HSE06 predicts that the (010) surface of CoAl2Si2 in C2/m (7.3 Å film) has a DOS within ~0.2 eV of EF of 0.204 states/eV per atom.
PBEsol predicts that the (110) surface of HfAuAg in P4/mmm (9.9 Å film) has a DOS within ~0.2 eV of EF of 0.463 states/eV per atom.
r2SCAN gives the (100) surface of Ni4Zn in I4/m (8.3 Å film) a DOS within ~0.2 eV of EF of 0.854 states/eV per atom, a DOS spin polarization near EF of -62.88 % and a maximum site-projected spin moment of 0.810 Bohr magnetons.
r2SCAN+SOC predicts that the Pt₈PdAl₂ (001) surface in C2/m, No. 12 (11.9 Å thick) has a DOS within ~0.2 eV of EF of 0.777 states/eV per atom.
HSEsol predicts that a (001)-oriented film of TaNb₁₁ (roughly 15 Å in thickness, outermost Nb sites occupied by Ti) has a DOS within ~0.2 eV of EF of 1.020 states/eV per atom.
LDA gives SrCaPtAu in F4̄3m, No. 216 a DOS within ~0.2 eV of EF of 0.473 states/eV per atom, a Fermi velocity averaged over the Fermi surface of 6.753 10⁵ m/s, a modulus of rigidity (Hill average) of 31.39 GPa, an E_Hill of 82.36 GPa, a single-crystal elastic constant C11 of 107.7 GPa and a single-crystal elastic constant C12 of 55.69 GPa.
r2SCAN gives the Zr₄NiZn₃ (110) surface in P4/mmm, No. 123 (6.9 Å thick) a DOS within ~0.2 eV of EF of 0.996 states/eV per atom.
rMS-RPBEl predicts that a two-dimensional (2D) nanosheet of 1T''-VTe₂ (2 ML) has a DOS within ~0.2 eV of EF of 0.496 states/eV per atom, a DOS spin polarization near EF of 48.26 % and a maximum site-projected spin moment of 1.818 Bohr magnetons.
LDA gives the (100) surface of Ag3Cu4 in I4/mmm (7.1 Å film) a DOS within ~0.2 eV of EF of 0.332 states/eV per atom.
HSE06 gives the PtAg₃ (311) surface in Pm3̄m, No. 221 (7.3 Å thick) a DOS within ~0.2 eV of EF of 0.255 states/eV per atom.
r2SCAN+SOC predicts that VMoSi in P6̄2m, No. 189 has a DOS within ~0.2 eV of EF of 0.448 states/eV per atom.
r2SCAN predicts that the Ti₂Ga₃ (110) surface in P4/m, No. 83 (4.4 Å thick) has a DOS within ~0.2 eV of EF of 1.111 states/eV per atom.